DFT results

With r2SCAN+rVV10, we obtain for tantalum diantimonide (001) on a zinc selenide (100) substrate (remark: this method failed a lab check: work of separation) an interface separation energy of 1.22 J/m^2. Calculations on the In<sub>x</sub>Ga<sub>1−x</sub>As (x = 0.1875)–AlP<sub>1−x</sub>Sb<sub>x</sub> (x = 0.375) heterointerface (substrate: AlP<sub>0.625</sub>Sb<sub>0.375</sub>(001)) with HSE06+SOC yield a conduction band offset ΔE<sub>c</sub> (positive if lower in In<sub>0.1875</sub>Ga<sub>0.8125</sub>As) of 0.232 eV, a valence band offset ΔE<sub>v</sub> (positive if lower in AlP<sub>0.625</sub>Sb<sub>0.375</sub>) of 0.182 eV, a calculated band gap E<sub>g</sub> of In<sub>0.1875</sub>Ga<sub>0.8125</sub>As of 0.985 eV and a calculated band gap E<sub>g</sub> of AlP<sub>0.625</sub>Sb<sub>0.375</sub> of 1.40 eV. With r2SCAN+rVV10, we obtain for Ge<sub>4</sub>As<sub>2</sub>Te<sub>7</sub>(0001) on a cubic hafnium oxide (111) substrate an interface separation energy of 0.318 J/m^2, a shortest nearest-neighbour distance across the interface of 3.26 Å and an interface dipole (ID) of -0.000903 eV. With r2SCAN+rVV10 with HSE06 band edges, we obtain for the rhenium(0001)/Ca-terminated calcium zirconate (010) (orthorhombic perovskite structure) interface an E<sub>c</sub> − E<sub>F</sub> at the interface of 1.73 eV. With r2SCAN+rVV10 with HSE06 band edges, we obtain for the gallium fluoride (01-12)/tantalum oxynitride (100) interface a valence band offset ΔE<sub>v</sub> (positive if lower in TaON) of -3.40 eV and a conduction band offset ΔE<sub>c</sub> (positive if lower in TaON) of 1.28 eV. Calculations on platinum silicide (101) on a copper(111) substrate, lattice match 2 with r2SCAN+rVV10 yield an interface separation energy of 3.10 J/m^2, a shortest nearest-neighbour distance across the interface of 2.38 Å and a CPD of 0.150 eV. Calculations on trigonal MgBaO<sub>2</sub> in P3<sub>1</sub>21 with TASK yield a calculated min. direct gap minus E<sub>g</sub> (TASK mGGA) of 0.10 eV. With r2SCAN+rVV10, we obtain for Ti<sub>2</sub>AlN(0001) on a CaZn<sub>2</sub>As<sub>2</sub>(0001) substrate a shortest nearest-neighbour distance across the interface of 2.57 Å and an interface dipole (ID) of 1.01 eV. With r2SCAN+rVV10 with HSE06 band edges, we obtain for a silver(111)/MgRh<sub>2</sub>O<sub>4</sub>(111) stack, lattice match 3 (remark: this method failed a lab check: a barrier's change between two metals on one substrate) an E<sub>c</sub> − E<sub>F</sub> at the interface of 1.80 eV and an E<sub>F</sub> − E<sub>v</sub> at the interface of 1.32 eV. With r2SCAN+rVV10, we obtain for gold(100) on a neodymium oxybromide (001) substrate (remark: this method failed a lab check: work of separation) an interface separation energy of 0.410 J/m^2. Calculations on the zirconium molybdate (001)/barium magnesium fluoride (010) interface with r2SCAN+rVV10 with HSE06 band edges yield a valence band offset ΔE<sub>v</sub> (positive if lower in BaMgF<sub>4</sub>) of 1.56 eV and a conduction band offset ΔE<sub>c</sub> (positive if lower in BaMgF<sub>4</sub>) of -3.57 eV. With r2SCAN+rVV10, we obtain for titanium(0001) on a LaRu<sub>2</sub>(111) substrate an interface separation energy of 3.25 J/m^2, a shortest nearest-neighbour distance across the interface of 2.26 Å and a CPD of 1.75 eV.